DFT results

## CeGaMn$_{2}$O$_{6}$ [No. 146]
r²SCAN+U shifted to the HSE06 gap results
refractive index at 589 nm (across c): 2.99
refractive index at 589 nm (along c): 3.74

## CeCo₂GeN [Cmcm, orthorhombic]
DFT (r2SCAN) results
energy of formation: -0.69 eV/atom

## Tl2SrTa2O7 [C2/m]
DFT (r2SCAN) results
r2SCAN gap without the coupling: 2.13 eV

## TiMoAs [P-62m]
DFT (r2SCAN) results
mean Bader basin volume (Ti): 10.4 Å³
mean Bader basin volume (Mo): 17.3 Å³
mean Bader basin volume (As): 18.7 Å³

## AlCu$_{8}$Zn$_{2}$ [No. 71]
DFT (r2SCAN) results
permittivity at 633 nm (ε1): -16
permittivity at 633 nm (ε2): 4.9

## GaMg$_{14}$Nb [No. 38]
DFT (r2SCAN) results
energy of formation: 0.04 eV/atom

## KScS4 [P4/nbm]
DFT (r2SCAN) results
electrons per atom (filled shells, K 3p): 6.0
band centre from the valence band top (filled shells, K 3p): -14.42 eV
electrons per atom (filled shells, Sc 3d): 1.6
band centre from the valence band top (filled shells, Sc 3d): -3.53 eV
electrons per atom (filled shells, S 3p): 4.5
band centre from the valence band top (filled shells, S 3p): -3.89 eV

## O$_{6}$RhSr$_{3}$ [No. 12]
hybrid DFT (HSE06) results
theoretical band gap: 1.30 eV